DFT results

* H2PdPt2 (No. 164): r2SCAN ρ_calc 15.43 g cm⁻³, cohesive energy 3.98 eV/atom, total DOS at the Fermi energy 0.342 per eV per atom
* CuSe2TeThTl (No. 63): r2SCAN+rVV10 ρ_calc 7.39 g cm⁻³, decomposition energy ΔEd (compound minus competing phases) 37 meV/atom, cohesive energy 4.55 eV/atom
* Pt2Pb (Fd-3m): r2SCAN+rVV10 ρ_calc 17.55 g cm⁻³, decomposition energy ΔEd (compound minus competing phases) 36 meV/atom, cohesive energy 5.27 eV/atom, total DOS at the Fermi energy 0.42 per eV per atom
* Bi2CsPd2 (No. 12): r2SCAN+rVV10 ρ_calc 8.29 g cm⁻³, decomposition energy ΔEd (compound minus competing phases) 19 meV/atom, cohesive energy 3.33 eV/atom, total DOS at the Fermi energy 0.33 per eV per atom
* KMo3O9 (No. 8): r2SCAN+rVV10 ρ_calc 5.13 g cm⁻³, cohesive energy 5.50 eV/atom, total DOS at the Fermi energy 0.073 per eV per atom
* Mg2Pt (No. 225): r2SCAN ρ_calc 6.70 g cm⁻³, cohesive energy 3.69 eV/atom, total DOS at the Fermi energy 0.277 per eV per atom
* KOTl (No. 12): r2SCAN+rVV10 ρ_calc 6.33 g cm⁻³, decomposition energy ΔEd (compound minus competing phases) -95 meV/atom, cohesive energy 3.17 eV/atom
* Na4MoO5 (I4): r2SCAN ρ_calc 3.59 g cm⁻³, decomposition energy ΔEd (compound minus competing phases) 6 meV/atom, cohesive energy 4.47 eV/atom
* Al3CdPd4 (No. 229): PBEsol ρ_calc 8.70 g cm⁻³, total DOS at the Fermi energy 0.38 per eV per atom
* GeIBr (Pmmn): optB86b-vdW ρ_calc 4.67 g cm⁻³, decomposition energy ΔEd (compound minus competing phases) 34 meV/atom
* Mg4CuTl5 (P4/m): r2SCAN ρ_calc 8.28 g cm⁻³, decomposition energy ΔEd (compound minus competing phases) 71 meV/atom, cohesive energy 2.10 eV/atom, total DOS at the Fermi energy 0.37 per eV per atom
* RbMnS2 (C2/c): r2SCAN+rVV10 ρ_calc 3.10 g cm⁻³, decomposition energy ΔEd (compound minus competing phases) 51 meV/atom, cohesive energy 3.76 eV/atom
* GaRhTi (No. 194): r2SCAN+rVV10 ρ_calc 8.48 g cm⁻³, decomposition energy ΔEd (compound minus competing phases) 22 meV/atom, cohesive energy 5.39 eV/atom, total DOS at the Fermi energy 0.35 per eV per atom
* IPdTe (No. 131): r2SCAN+rVV10 ρ_calc 6.81 g cm⁻³, decomposition energy ΔEd (compound minus competing phases) -36 meV/atom, cohesive energy 3.15 eV/atom, total DOS at the Fermi energy 0.31 per eV per atom
* BeCl12Li4Tl2 (No. 1): r2SCAN+rVV10 ρ_calc 3.51 g cm⁻³, decomposition energy ΔEd (compound minus competing phases) 37 meV/atom, cohesive energy 3.15 eV/atom
* N7Si5 (No. 2): r2SCAN ρ_calc 3.24 g cm⁻³, decomposition energy ΔEd (compound minus competing phases) 43 meV/atom, cohesive energy 5.94 eV/atom
* BiP (No. 36): r2SCAN ρ_calc 7.20 g cm⁻³, decomposition energy ΔEd (compound minus competing phases) 118 meV/atom, cohesive energy 2.72 eV/atom
* Ag2InRhF8 (Cm): r2SCAN+rVV10 ρ_calc 5.62 g cm⁻³, decomposition energy ΔEd (compound minus competing phases) 65 meV/atom, cohesive energy 3.73 eV/atom
* NaCa2SbTe4 (Cm): r2SCAN ρ_calc 4.74 g cm⁻³, decomposition energy ΔEd (compound minus competing phases) 29 meV/atom, cohesive energy 3.31 eV/atom
* LuBiMoO6 (Pca21): PBEsol ρ_calc 8.07 g cm⁻³
* K4CdP2 (R-3m): r2SCAN+rVV10 ρ_calc 2.22 g cm⁻³, decomposition energy ΔEd (compound minus competing phases) -46 meV/atom, cohesive energy 2.19 eV/atom
* Cs3Tl(TeO3)2 (P3): r2SCAN ρ_calc 5.18 g cm⁻³, decomposition energy ΔEd (compound minus competing phases) 21 meV/atom, cohesive energy 3.58 eV/atom
* FeAsSe (P21/c): r2SCAN ρ_calc 7.34 g cm⁻³, cohesive energy 3.59 eV/atom [lab value: density = 7.24 g/cm³ (arsenopyrite type, 298 K, X-ray density)]
* InAsO4·H2O (No. 2): r2SCAN+rVV10 ρ_calc 4.68 g cm⁻³, decomposition energy ΔEd (compound minus competing phases) -4 meV/atom, cohesive energy 4.20 eV/atom [lab value: InAsO4(H2O) (triclinic): density = 4.598 g/cm³ (calculated from X-ray cell)]
* Bi2Sb2Se3Si2 (No. 164): r2SCAN+D4 ρ_calc 6.11 g cm⁻³
* BaPTe3 (No. 14): r2SCAN+rVV10 ρ_calc 5.23 g cm⁻³, decomposition energy ΔEd (compound minus competing phases) 16 meV/atom, cohesive energy 3.52 eV/atom
* Ag4S7Te (No. 1): r2SCAN ρ_calc 4.58 g cm⁻³, decomposition energy ΔEd (compound minus competing phases) 65 meV/atom, cohesive energy 2.89 eV/atom
* CdF4Rb2 (No. 139): r2SCAN+rVV10 ρ_calc 4.50 g cm⁻³, decomposition energy ΔEd (compound minus competing phases) 1 meV/atom, cohesive energy 3.73 eV/atom
* Hf2Ta3Re (R-3m): r2SCAN+rVV10 ρ_calc 15.87 g cm⁻³, decomposition energy ΔEd (compound minus competing phases) 4 meV/atom, cohesive energy 7.93 eV/atom, total DOS at the Fermi energy 1.18 per eV per atom
* Mn2NaSbSe (No. 107): r2SCAN ρ_calc 4.30 g cm⁻³, decomposition energy ΔEd (compound minus competing phases) 49 meV/atom, cohesive energy 3.16 eV/atom
* AsCd4CsS3 (No. 156): r2SCAN+rVV10 ρ_calc 5.10 g cm⁻³, decomposition energy ΔEd (compound minus competing phases) 44 meV/atom, cohesive energy 2.75 eV/atom
* pyrite-type As2Pd: r2SCAN ρ_calc 7.77 g cm⁻³, decomposition energy ΔEd (compound minus competing phases) -102 meV/atom, cohesive energy 3.63 eV/atom, total DOS at the Fermi energy 0.15 per eV per atom [lab value: density = 7.9 g/cm³]